Relaxed structures from a DFT study of a Si vacancy near the interface of Al2O3 on 4H-SiC(0001)

They can include metastable forms and reference structures, such as a clean host or a free molecule. Learned potentials proposed many of the starting structures, and made any amorphous part.

A periodic cell (Al50C75H4O81Si74, charge -2), relaxed in HSE06:
284
Lattice="11.0974 0 0 -0.4268 11.0892 0 0.2194 0.2714 24.2736" pbc="T T T"
C 8.152 0.784 0.125
C 10.31 3.066 0.207
C 7.297 3.739 0.205
C 4.264 4.428 0.175
C 6.463 6.649 0.225
C 0.408 8.197 0.205
C 5.562 9.616 0.19
C 0.031 0.077 0.299
C 5.155 1.509 0.319
C 1.272 5.221 0.347
C 3.412 7.513 0.275
C 8.649 8.898 0.271
C 2.566 10.47 0.26
C 2.199 2.324 0.364
C 9.438 5.971 0.419
Si 6.463 0.254 0.805
Si 8.588 2.51 0.78
Si 5.59 3.263 0.838
Si 4.718 6.185 0.763
Si 1.68 7.006 0.848
Si 6.867 8.393 0.801
Si 0.441 1.829 0.876
Si 7.711 5.443 0.896
Si 3.896 9.206 0.903
Si 0.853 9.887 0.877
Si 8.974 10.67 0.861
Si 3.469 1.061 0.978
Si 2.617 4.046 0.989
Si 10.686 4.73 1.028
Si 9.89 7.691 0.988
C 6.448 0.296 2.724
C 8.581 2.522 2.714
C 5.585 3.27 2.744
C 4.716 6.227 2.701
C 6.882 8.439 2.719
C 3.454 1.056 2.823
C 0.473 1.802 2.77
C 2.599 4.024 2.836
C 7.713 5.474 2.781
C 1.73 6.967 2.76
C 9.86 7.706 2.841
C 3.868 9.208 2.778
C 0.896 9.923 2.77
C 9 10.666 2.758
C 10.7 4.741 2.863
Si 1.737 0.557 3.411
Si 9.85 1.305 3.384
Si 6.874 2.028 3.358
Si 3.894 2.789 3.425
Si 0.89 3.513 3.445
Si 8.978 4.239 3.416
Si 5.999 4.999 3.377
Si 3.026 5.762 3.402
Si 0.04 6.479 3.447
Si 8.138 7.208 3.406
Si 5.162 7.953 3.358
Si 2.167 8.693 3.406
Si 10.282 9.442 3.413
Si 7.293 10.164 3.379
Si 4.325 10.912 3.414
C 1.743 0.564 5.296
C 9.851 1.313 5.277
C 6.865 2.037 5.265
C 3.885 2.786 5.305
C 0.892 3.521 5.315
C 8.988 4.261 5.296
C 6.002 5.009 5.271
C 3.024 5.755 5.288
C 0.036 6.484 5.317
C 8.135 7.228 5.296
C 5.155 7.965 5.267
C 2.171 8.698 5.298
C 10.285 9.45 5.298
C 7.29 10.175 5.278
C 4.311 10.916 5.299
Si 6.441 0.316 5.923
Si 3.453 1.055 5.921
Si 0.462 1.794 5.921
Si 8.564 2.54 5.909
Si 5.598 3.283 5.904
Si 2.602 4.027 5.918
Si 10.701 4.757 5.927
Si 7.71 5.502 5.912
Si 4.731 6.244 5.909
Si 1.742 6.976 5.933
Si 9.848 7.725 5.923
Si 6.853 8.461 5.924
Si 3.877 9.194 5.934
Si 0.896 9.93 5.935
Si 8.998 10.677 5.909
C 6.434 0.318 7.819
C 3.447 1.063 7.8
C 0.467 1.798 7.791
C 8.562 2.554 7.782
C 5.605 3.301 7.783
C 2.601 4.032 7.789
C 10.701 4.764 7.797
C 7.719 5.518 7.787
C 4.732 6.25 7.784
C 1.735 6.973 7.802
C 9.847 7.736 7.796
C 6.844 8.476 7.81
C 3.863 9.203 7.828
C 0.9 9.929 7.818
C 8.997 10.683 7.781
Si 8.149 0.834 8.431
Si 5.156 1.579 8.414
Si 2.177 2.31 8.423
Si 10.277 3.033 8.413
Si 7.307 3.808 8.444
Si 4.31 4.524 8.414
Si 1.311 5.25 8.443
Si 9.425 6.014 8.433
Si 6.437 6.742 8.441
Si 3.436 7.464 8.443
Si 8.557 8.966 8.437
Si 10.711 11.158 8.429
Si 0.46 8.201 8.455
Si 5.553 9.687 8.517
Si 2.593 10.444 8.498
C 8.214 0.862 10.267
C 5.064 1.708 10.268
C 2.183 2.333 10.295
C 10.292 3.032 10.274
C 7.336 3.84 10.346
C 4.312 4.523 10.286
C 1.305 5.226 10.329
C 9.445 6.031 10.296
C 6.444 6.736 10.311
C 3.412 7.422 10.302
C 0.47 8.183 10.34
C 8.553 8.977 10.308
C 10.731 11.144 10.301
C 5.497 9.628 10.416
C 2.586 10.473 10.418
Si 0.477 1.79 10.882
Si 8.593 2.544 10.911
Si 2.616 4.043 10.949
Si 10.68 4.75 10.935
Si 4.747 6.254 10.93
Si 9.006 10.696 10.909
Si 5.649 3.343 10.96
Si 7.776 5.585 11.027
Si 1.732 6.918 10.994
Si 9.841 7.747 10.954
Si 6.855 8.449 11.009
Si 0.885 9.893 10.996
Al 6.525 0.283 11.136
Si 3.467 1.133 11.076
Si 3.802 9.121 11.071
H 0.522 1.763 12.351
H 4.734 6.222 12.409
O 10.537 4.666 12.508
O 9.064 10.78 12.529
O 3.499 1.552 12.615
O 8.568 2.558 12.553
O 5.624 3.435 12.581
O 2.763 4.141 12.593
O 7.925 5.804 12.628
O 1.749 6.799 12.635
O 9.71 7.9 12.591
O 6.898 8.338 12.597
O 3.475 8.899 12.606
O 0.774 9.672 12.613
O 6.429 0.95 12.658
Al 4.111 2.996 13.541
Al 8.092 7.448 13.552
Al 6.887 2.305 13.746
Al 9.408 3.976 13.676
Al 2.063 8.479 13.7
Al 10.22 9.366 13.711
Al 9.611 0.984 13.82
Al 2.504 5.436 13.928
O 10.417 2.546 14.144
O 10.518 11.043 14.432
O 7.785 3.747 14.57
O 8.69 8.912 14.608
O 8.058 1.021 14.701
O 5.255 2.216 14.717
O 3.903 4.457 14.7
O 2.539 9.98 14.748
O 2.827 7.045 14.753
O 0.39 8.564 14.771
O 1.26 4.516 14.987
O 9.794 5.16 15.048
Al 1.122 11.044 14.954
O 2.001 1.638 15.08
Al 0.722 2.781 15.146
O 7.666 6.811 15.237
O 5.108 10.675 15.538
Al 7.987 5.115 15.692
Al 6.733 11.227 15.885
Al 0.144 5.463 15.998
Al 4.832 1.254 16.133
Al 3.735 9.695 16.069
Al 8.164 8.383 16.216
Al 4.47 4.327 16.356
Al 2.861 7.143 16.502
Al 0.379 8.553 16.569
O 10.876 2.355 16.677
O 0.985 6.838 16.694
O 0.506 10.591 16.675
O 6.258 4.423 16.759
O 4.513 8.016 16.813
O 7.449 10.012 16.944
O 6.448 1.419 16.985
O 2.288 8.838 16.989
O 4.111 2.724 17.072
O 3.295 11.233 17.14
O 9.71 8.396 17.174
O 8.916 5.074 17.31
O 3.29 5.499 17.256
Al 0.152 0.884 17.556
O 0.362 4.648 17.647
Al 6.829 2.989 17.691
O 7.29 7.449 17.712
Al 10.024 3.563 17.791
Al 1.827 10.39 17.94
O 8.497 2.678 18.17
Al 5.621 7.792 18.163
Al 8.639 6.473 18.34
Al 3.282 1.937 18.391
Al 1.924 5.102 18.378
O 1.703 1.077 18.464
O 9.572 11.228 18.571
O 0.547 9.064 18.721
Al 7.151 10.315 18.707
O 5.556 9.482 18.893
Al 9.878 9.01 18.974
O 2.421 3.465 19.119
O 10.595 2.631 19.296
Al 9.122 1.489 19.433
O 6.147 3.462 19.375
O 9.811 7.21 19.433
O 2.662 10.002 19.435
O 4.587 1.161 19.499
O 5.37 6.456 19.5
O 7.361 0.797 19.621
O 1.716 6.378 19.673
O 8.195 9.278 19.652
Al 4.299 10.457 19.659
O 8.126 5.505 19.758
Al 1.782 8.371 19.842
Al 6.47 5.109 19.926
Al 1.069 2.746 20.023
Al 5.914 2.026 20.425
O 3.389 8.098 20.6
Al 9.421 6.256 20.916
Al 4.441 6.862 21.022
O 10.209 9.67 21.038
O 1.51 1.328 21.08
O 9.602 1.138 21.235
O 0.749 4.098 21.175
Al 1.511 5.757 21.39
Al 8.508 9.165 21.437
O 4.51 10.3 21.438
Al 11.14 0.255 21.512
O 1.376 9 21.546
O 4.432 2.538 21.628
O 3.441 5.456 21.606
O 11.013 6.791 21.731
O 8.288 7.367 21.731
O 7.192 2.328 21.803
O 6.453 5.135 21.779
O 5.726 7.849 21.852
O 9.263 4.65 22
Al 3.028 9.315 22.011
O 7.254 10.326 22.002
Al 2.996 1.43 22.107
Al 8.23 0.921 22.375
Al 7.66 3.94 22.503
Al -0.032 8.499 22.508
Al 5.728 9.563 22.494
Al 3.943 4.045 22.608
Al 6.879 6.763 22.567
Al 10.869 4.157 22.689
O 2.75 10.952 23.038
O 3.561 8.091 23.148
O 0.358 0.324 23.167
O 2.615 2.793 23.189
O 1.234 5.23 23.21
O 9.327 9.11 23.158
H 5.35 1.776 23.499
H 9.714 6.285 23.605

A periodic cell (Al50C75H4O81Si74, charge -4), relaxed in HSE06:
284
Lattice="11.0974 0 0 -0.4268 11.0892 0 0.2194 0.2714 24.2736" pbc="T T T"
C 8.154 0.781 0.125
C 10.312 3.064 0.207
C 7.299 3.738 0.205
C 4.266 4.427 0.176
C 6.465 6.647 0.225
C 0.408 8.196 0.205
C 5.563 9.614 0.193
C 0.031 0.076 0.304
C 5.156 1.507 0.321
C 1.274 5.22 0.346
C 3.414 7.512 0.279
C 8.646 8.895 0.279
C 2.567 10.469 0.261
C 2.2 2.322 0.367
C 9.439 5.97 0.419
Si 6.464 0.253 0.814
Si 8.589 2.509 0.787
Si 5.592 3.261 0.846
Si 4.72 6.184 0.772
Si 6.868 8.391 0.812
Si 0.443 1.828 0.886
Si 7.713 5.441 0.903
Si 1.681 7.007 0.854
Si 3.898 9.205 0.912
Si 0.853 9.886 0.884
Si 8.975 10.668 0.87
Si 3.471 1.06 0.985
Si 2.618 4.045 0.995
Si 10.687 4.729 1.032
Si 9.89 7.69 0.997
C 6.45 0.295 2.726
C 8.582 2.521 2.714
C 5.587 3.269 2.745
C 4.718 6.227 2.703
C 6.883 8.438 2.722
C 3.456 1.056 2.824
C 0.475 1.803 2.772
C 2.6 4.025 2.836
C 7.714 5.473 2.782
C 1.732 6.968 2.76
C 9.861 7.705 2.844
C 3.87 9.21 2.78
C 0.898 9.923 2.771
C 9.001 10.665 2.76
C 10.702 4.741 2.862
Si 1.739 0.557 3.423
Si 9.851 1.304 3.395
Si 6.875 2.028 3.372
Si 3.896 2.79 3.436
Si 8.98 4.238 3.426
Si 6 4.999 3.39
Si 3.028 5.762 3.412
Si 8.139 7.208 3.418
Si 5.163 7.954 3.372
Si 2.169 8.694 3.417
Si 10.284 9.441 3.424
Si 7.295 10.164 3.393
Si 4.327 10.913 3.428
Si 0.892 3.513 3.455
Si 0.043 6.479 3.456
C 1.744 0.566 5.298
C 9.852 1.313 5.278
C 6.865 2.038 5.267
C 3.886 2.788 5.307
C 0.894 3.522 5.317
C 8.989 4.26 5.298
C 6.003 5.01 5.273
C 3.027 5.757 5.291
C 0.04 6.485 5.319
C 8.138 7.227 5.299
C 5.157 7.966 5.27
C 2.175 8.701 5.3
C 10.288 9.45 5.299
C 7.291 10.175 5.28
C 4.312 10.92 5.302
Si 3.455 1.06 5.944
Si 0.462 1.795 5.934
Si 8.563 2.537 5.925
Si 5.599 3.283 5.927
Si 2.605 4.028 5.934
Si 10.702 4.757 5.939
Si 7.711 5.5 5.928
Si 4.735 6.246 5.925
Si 1.746 6.98 5.945
Si 9.851 7.725 5.936
Si 6.856 8.462 5.943
Si 0.9 9.932 5.949
Si 8.998 10.676 5.924
Si 6.443 0.317 5.95
Si 3.883 9.2 5.952
C 6.434 0.322 7.819
C 3.45 1.07 7.803
C 0.465 1.8 7.792
C 8.562 2.55 7.784
C 5.603 3.298 7.789
C 2.603 4.035 7.793
C 10.703 4.765 7.798
C 7.721 5.514 7.791
C 4.736 6.254 7.789
C 1.74 6.978 7.804
C 9.852 7.735 7.799
C 6.848 8.473 7.815
C 3.873 9.209 7.83
C 0.906 9.933 7.819
C 9.001 10.682 7.782
Si 2.178 2.31 8.441
Si 10.272 3.031 8.423
Si 4.316 4.527 8.434
Si 9.425 6.013 8.442
Si 8.559 8.967 8.448
Si 10.713 11.159 8.44
Si 8.145 0.823 8.457
Si 5.16 1.576 8.469
Si 7.304 3.8 8.459
Si 1.315 5.255 8.451
Si 6.443 6.742 8.459
Si 3.445 7.476 8.456
Si 0.466 8.209 8.464
Si 5.568 9.697 8.55
Si 2.605 10.454 8.512
C 8.216 0.846 10.28
C 5.111 1.655 10.282
C 2.159 2.345 10.301
C 10.274 3.043 10.275
C 4.311 4.544 10.297
C 1.301 5.245 10.328
C 9.441 6.034 10.299
C 6.45 6.728 10.323
C 3.413 7.453 10.306
C 0.472 8.2 10.344
C 8.554 8.978 10.31
C 10.735 11.15 10.304
C 7.326 3.825 10.35
C 5.524 9.635 10.431
C 2.601 10.49 10.416
Si 0.468 1.812 10.868
Si 8.579 2.532 10.894
Si 5.606 3.314 10.912
Si 2.609 4.054 10.929
Si 10.679 4.757 10.927
Si 4.73 6.263 10.918
Si 9.836 7.758 10.941
Si 8.999 10.712 10.899
Si 3.481 1.19 11.02
Si 7.761 5.569 11.022
Si 1.737 6.938 10.978
Si 6.832 8.46 11.003
Si 0.901 9.928 10.98
Al 6.428 0.39 11.12
Si 3.813 9.159 11.055
H 0.491 1.774 12.339
H 4.713 6.245 12.401
O 10.559 4.675 12.507
O 9.111 10.757 12.534
O 3.49 1.574 12.59
O 8.598 2.548 12.552
O 5.637 3.412 12.556
O 2.757 4.158 12.582
O 7.954 5.773 12.633
O 1.753 6.817 12.629
O 9.718 7.902 12.585
O 6.906 8.309 12.596
O 3.482 8.92 12.599
O 0.787 9.706 12.609
O 6.537 0.854 12.735
Al 4.128 2.999 13.494
Al 8.107 7.438 13.525
Al 9.399 3.981 13.639
Al 6.881 2.269 13.697
Al 2.072 8.497 13.655
Al 10.198 9.411 13.659
Al 9.599 1.01 13.793
Al 2.513 5.449 13.891
O 10.421 2.567 14.149
O 10.504 11.068 14.448
O 7.782 3.742 14.561
O 8.698 8.91 14.6
O 5.246 2.227 14.718
O 3.908 4.467 14.68
O 2.827 7.053 14.746
O 0.384 8.594 14.734
O 8.117 1.046 14.777
O 2.539 9.981 14.759
Al 1.11 11.031 14.92
O 1.276 4.513 14.988
O 9.796 5.168 15.037
O 1.992 1.617 15.122
Al 0.728 2.779 15.133
O 7.67 6.812 15.236
O 5.094 10.674 15.564
Al 8.002 5.112 15.655
Al 6.734 11.23 15.87
Al 0.15 5.459 15.972
Al 4.822 1.257 16.114
Al 3.722 9.692 16.07
Al 8.165 8.381 16.191
Al 4.463 4.312 16.327
Al 2.849 7.137 16.489
Al 0.367 8.558 16.506
O 10.879 2.364 16.683
O 0.967 6.848 16.665
O 0.495 10.561 16.673
O 6.236 4.423 16.767
O 4.503 8.015 16.823
O 7.434 9.998 16.938
O 6.429 1.41 16.996
O 2.278 8.831 16.999
O 4.096 2.72 17.065
O 3.277 5.495 17.249
O 9.713 8.399 17.161
O 3.274 11.249 17.168
O 8.9 5.057 17.297
Al 0.133 0.864 17.512
O 0.351 4.661 17.643
Al 6.82 2.987 17.669
O 7.289 7.443 17.717
Al 10.017 3.563 17.78
Al 1.801 10.37 17.949
O 8.485 2.679 18.166
Al 5.622 7.791 18.158
Al 8.623 6.445 18.327
Al 3.269 1.886 18.351
Al 1.923 5.081 18.369
O 1.665 1.061 18.471
O 9.545 11.247 18.546
Al 7.162 10.317 18.695
O 0.538 9.07 18.76
Al 9.873 8.971 18.944
O 5.566 9.476 18.903
O 2.412 3.444 19.102
O 10.57 2.659 19.314
Al 9.117 1.5 19.423
O 6.143 3.454 19.375
O 9.802 7.185 19.414
O 2.665 9.991 19.438
O 4.578 1.151 19.506
O 5.37 6.451 19.503
O 7.357 0.793 19.627
O 8.212 9.281 19.648
O 1.717 6.364 19.67
Al 4.301 10.451 19.656
O 8.121 5.489 19.757
Al 1.782 8.363 19.849
Al 6.464 5.097 19.921
Al 1.063 2.728 20.005
Al 5.914 2.017 20.414
O 3.388 8.086 20.606
Al 9.419 6.246 20.907
Al 4.446 6.855 21.023
O 1.506 1.322 21.081
O 10.213 9.665 21.066
O 9.599 1.13 21.232
O 0.76 4.084 21.177
Al 1.513 5.746 21.385
Al 8.512 9.162 21.436
O 4.513 10.289 21.438
Al 11.138 0.253 21.518
O 4.432 2.535 21.631
O 3.445 5.449 21.607
O 1.381 8.989 21.555
O 11.011 6.788 21.719
O 8.288 7.361 21.719
O 7.193 2.324 21.802
O 6.456 5.131 21.779
O 5.73 7.843 21.852
O 9.266 4.644 21.998
Al 3.031 9.31 22.014
O 7.253 10.32 22
Al 2.995 1.43 22.105
Al 8.23 0.917 22.376
Al 7.662 3.935 22.505
Al -0.037 8.498 22.51
Al 5.728 9.556 22.5
Al 3.945 4.039 22.614
Al 6.884 6.759 22.569
Al 10.875 4.15 22.689
O 2.751 10.952 23.036
O 0.355 0.329 23.171
O 2.614 2.792 23.19
O 1.234 5.233 23.207
O 3.57 8.09 23.15
O 9.317 9.095 23.165
H 5.352 1.773 23.501
H 9.715 6.284 23.605

A periodic cell (Al50C75H4O81Si74, charge -3, net moment 1 μB), relaxed in HSE06:
284
Lattice="11.0974 0 0 -0.4268 11.0892 0 0.2194 0.2714 24.2736" pbc="T T T"
C 8.156 0.781 0.126
C 10.314 3.063 0.208
C 7.3 3.737 0.206
C 4.268 4.426 0.177
C 6.467 6.646 0.226
C 0.411 8.195 0.206
C 5.566 9.614 0.192
C 0.034 0.075 0.302
C 5.159 1.506 0.321
C 1.276 5.219 0.347
C 3.415 7.511 0.277
C 8.651 8.896 0.275
C 2.569 10.468 0.263
C 2.201 2.322 0.367
C 9.441 5.968 0.42
Si 6.466 0.252 0.812
Si 8.591 2.508 0.785
Si 5.594 3.26 0.844
Si 4.722 6.183 0.769
Si 6.871 8.39 0.807
Si 0.445 1.827 0.883
Si 7.715 5.44 0.901
Si 1.683 7.004 0.853
Si 3.9 9.204 0.909
Si 0.856 9.885 0.883
Si 8.977 10.668 0.867
Si 3.473 1.059 0.984
Si 2.62 4.043 0.995
Si 10.689 4.727 1.031
Si 9.893 7.689 0.993
C 6.452 0.293 2.727
C 8.585 2.519 2.716
C 5.589 3.267 2.746
C 4.72 6.224 2.704
C 6.886 8.436 2.721
C 3.458 1.054 2.826
C 0.478 1.8 2.773
C 2.603 4.022 2.838
C 7.717 5.471 2.783
C 1.735 6.965 2.761
C 9.864 7.703 2.843
C 3.873 9.207 2.78
C 0.9 9.921 2.772
C 9.004 10.663 2.76
C 10.704 4.738 2.864
Si 1.742 0.555 3.421
Si 9.854 1.302 3.392
Si 6.878 2.025 3.368
Si 3.898 2.787 3.434
Si 8.983 4.235 3.423
Si 6.003 4.996 3.387
Si 3.03 5.759 3.41
Si 8.143 7.205 3.413
Si 5.166 7.95 3.367
Si 2.172 8.69 3.414
Si 10.287 9.439 3.421
Si 7.298 10.161 3.388
Si 4.329 10.91 3.424
Si 0.895 3.511 3.453
Si 0.045 6.476 3.453
C 1.749 0.562 5.301
C 9.857 1.309 5.279
C 6.869 2.034 5.269
C 3.889 2.784 5.309
C 0.897 3.518 5.319
C 8.993 4.256 5.298
C 6.006 5.005 5.275
C 3.029 5.753 5.292
C 0.042 6.481 5.319
C 8.141 7.223 5.298
C 5.16 7.961 5.27
C 2.177 8.696 5.3
C 10.292 9.447 5.299
C 7.295 10.171 5.28
C 4.315 10.915 5.303
Si 6.447 0.311 5.938
Si 3.459 1.055 5.939
Si 0.466 1.792 5.931
Si 8.568 2.535 5.919
Si 5.602 3.278 5.92
Si 2.607 4.024 5.93
Si 10.706 4.753 5.935
Si 7.715 5.497 5.922
Si 4.737 6.241 5.921
Si 1.748 6.975 5.941
Si 9.854 7.721 5.931
Si 6.859 8.456 5.934
Si 3.883 9.193 5.945
Si 0.903 9.927 5.945
Si 9.003 10.672 5.918
C 6.441 0.312 7.821
C 3.458 1.064 7.811
C 0.471 1.796 7.795
C 8.567 2.547 7.784
C 5.607 3.292 7.794
C 2.606 4.03 7.795
C 10.706 4.761 7.8
C 7.725 5.51 7.79
C 4.738 6.247 7.789
C 1.742 6.972 7.805
C 9.855 7.731 7.798
C 6.852 8.466 7.811
C 3.872 9.201 7.829
C 0.909 9.928 7.821
C 9.006 10.677 7.781
Si 8.156 0.821 8.439
Si 5.172 1.566 8.444
Si 2.182 2.307 8.439
Si 10.278 3.028 8.421
Si 4.317 4.522 8.43
Si 9.429 6.009 8.439
Si 8.563 8.96 8.442
Si 10.718 11.154 8.437
Si 7.31 3.799 8.453
Si 1.317 5.249 8.451
Si 6.446 6.735 8.453
Si 3.445 7.466 8.453
Si 0.468 8.202 8.463
Si 5.566 9.679 8.528
Si 2.605 10.445 8.511
C 8.222 0.85 10.271
C 5.096 1.677 10.294
C 2.172 2.337 10.305
C 10.28 3.035 10.278
C 7.331 3.828 10.349
C 4.313 4.535 10.298
C 1.304 5.236 10.331
C 9.444 6.031 10.299
C 6.451 6.725 10.32
C 3.413 7.441 10.306
C 0.473 8.192 10.346
C 8.556 8.975 10.307
C 10.737 11.146 10.304
C 5.515 9.616 10.418
C 2.599 10.48 10.422
Si 0.472 1.804 10.874
Si 8.583 2.54 10.895
Si 5.622 3.341 10.932
Si 2.611 4.049 10.938
Si 10.68 4.754 10.93
Si 4.735 6.26 10.921
Si 9.839 7.753 10.946
Si 9.008 10.702 10.894
Si 7.769 5.574 11.023
Si 1.735 6.929 10.985
Si 6.842 8.447 10.999
Si 0.895 9.914 10.987
Al 6.478 0.319 11.053
Si 3.462 1.164 11.051
Si 3.803 9.14 11.06
H 0.498 1.768 12.345
H 4.721 6.234 12.404
O 10.55 4.665 12.508
O 9.078 10.768 12.526
O 6.419 0.923 12.643
O 3.495 1.563 12.607
O 8.556 2.546 12.551
O 5.635 3.416 12.571
O 2.761 4.151 12.589
O 7.948 5.775 12.634
O 1.75 6.81 12.633
O 9.713 7.902 12.589
O 6.903 8.321 12.592
O 3.483 8.912 12.604
O 0.777 9.698 12.613
Al 4.105 3.005 13.514
Al 8.099 7.443 13.535
Al 6.874 2.328 13.717
Al 9.391 3.997 13.653
Al 2.068 8.496 13.672
Al 10.201 9.395 13.68
Al 9.594 1.005 13.788
Al 2.503 5.45 13.905
O 10.392 2.565 14.151
O 10.491 11.064 14.441
O 7.776 3.753 14.571
O 8.688 8.916 14.602
O 8.031 1.018 14.67
O 5.248 2.22 14.705
O 3.902 4.465 14.691
O 2.823 7.055 14.75
O 0.381 8.595 14.752
O 2.534 9.989 14.751
Al 1.101 11.037 14.929
O 1.261 4.518 14.983
O 9.787 5.172 15.042
O 1.98 1.63 15.094
Al 0.71 2.784 15.132
O 7.663 6.817 15.236
O 5.093 10.68 15.546
Al 7.989 5.122 15.679
Al 6.724 11.233 15.871
Al 0.144 5.467 15.983
Al 4.823 1.263 16.118
Al 3.72 9.7 16.067
Al 8.162 8.387 16.201
Al 4.461 4.33 16.344
Al 2.849 7.146 16.494
Al 0.367 8.563 16.535
O 10.869 2.365 16.679
O 0.97 6.851 16.676
O 0.495 10.581 16.672
O 6.243 4.43 16.763
O 4.503 8.021 16.82
O 7.442 10.018 16.935
O 6.442 1.426 16.976
O 2.279 8.842 16.991
O 4.104 2.727 17.064
O 9.707 8.403 17.169
O 3.28 11.253 17.151
O 8.905 5.073 17.305
O 3.279 5.504 17.253
Al 0.139 0.879 17.531
O 0.355 4.661 17.644
Al 6.821 2.995 17.681
O 7.286 7.454 17.713
Al 10.019 3.57 17.788
Al 1.809 10.385 17.944
O 8.489 2.684 18.167
Al 5.618 7.796 18.162
Al 8.629 6.468 18.335
Al 3.275 1.91 18.365
Al 1.922 5.093 18.375
O 1.679 1.073 18.467
O 9.554 11.245 18.556
O 0.542 9.072 18.739
Al 7.158 10.321 18.699
O 5.562 9.485 18.895
Al 9.876 8.994 18.962
O 2.416 3.455 19.106
O 10.581 2.651 19.306
Al 9.118 1.5 19.429
O 6.143 3.462 19.375
O 9.807 7.201 19.425
O 2.664 10 19.432
O 4.584 1.158 19.499
O 5.369 6.458 19.503
O 7.359 0.8 19.62
O 8.202 9.283 19.649
O 1.717 6.374 19.672
Al 4.301 10.456 19.659
O 8.123 5.502 19.757
Al 1.783 8.372 19.845
Al 6.467 5.107 19.926
Al 1.066 2.738 20.013
Al 5.912 2.025 20.42
O 3.39 8.096 20.602
Al 9.421 6.253 20.913
Al 4.443 6.862 21.026
O 10.211 9.67 21.048
O 1.508 1.326 21.081
O 9.601 1.137 21.233
O 0.756 4.092 21.176
Al 1.513 5.753 21.389
Al 8.511 9.166 21.436
O 4.512 10.296 21.438
Al 11.139 0.256 21.516
O 4.431 2.537 21.63
O 3.444 5.453 21.607
O 1.379 8.997 21.55
O 11.013 6.791 21.725
O 8.288 7.367 21.725
O 7.193 2.328 21.802
O 6.457 5.135 21.78
O 5.729 7.848 21.854
O 9.266 4.648 21.998
Al 3.03 9.313 22.016
O 7.255 10.326 22
Al 2.995 1.43 22.108
Al 8.231 0.921 22.378
Al 7.663 3.939 22.506
Al -0.033 8.499 22.512
Al 5.73 9.562 22.498
Al 3.944 4.042 22.613
Al 6.883 6.763 22.57
Al 10.874 4.152 22.69
O 2.752 10.951 23.038
O 3.565 8.087 23.148
O 0.358 0.326 23.169
O 2.615 2.792 23.191
O 1.235 5.231 23.209
O 9.325 9.104 23.161
H 5.354 1.773 23.502
H 9.717 6.282 23.606
